Calculated properties

- orthorhombic CuPS (Pnma): r2SCAN volume per atom 17.3 Å^3/atom